Simulation summary

Calculations on Ru(Me-amd)2(CO)2 adsorbed on Ru(10-15) precovered with 11.8 H per nm² (1.69 nm² cell, Me-amd: N,N'-dimethylacetamidinate) with rev-vdW-DF2 (remark: an adsorbed state may be short-lived) yield a shortest bond from adsorbate Ru to surface Ru of 2.93 Å, a shortest bond from adsorbate N to surface Ru of 2.04 Å, a shortest bond from adsorbate C to surface Ru of 2.07 Å, a shortest bond from adsorbate O to surface Ru of 2.15 Å, a longest Ru-N bond length within the adsorbate of 2.36 Å and a longest C-N bond length within the adsorbate of 1.47 Å.